DFT results

DFT-LDA run on Al₂Bi₂GaP (#156), at the lattice parameters of GaAl₂PSb₂ finished: electronic density of states near the Fermi level (within about 0.2 eV) = 0.079 states/eV per atom
MS1 run on Co₂Fe₃Zr (#44) finished: mean atomic volume = 13 A^3/atom
HSE06 hybrid DFT run on NiTi₂ (#139), biaxially strained by +2.4% in the (001) plane finished: electronic density of states near the Fermi level (within about 0.2 eV) = 0.502 states/eV per atom, mean magnitude of the group velocity on the Fermi surface = 5.023 10⁵ m/s, elastic strain energy = 9.674 meV/atom, half-trace of the in-plane stress tensor (compression negative) = 4.916 GPa
MACE-MPA-0 (machine-learned potential) run on In₂O₆SnZn (#146) finished: VRH shear modulus G = 53.52 GPa, polycrystalline Young's modulus (Hill) = 142.4 GPa, elastic constant C11 = 248.4 GPa, elastic constant C12 = 126.1 GPa, elastic constant C13 = 85.36 GPa, elastic constant C33 = 191.4 GPa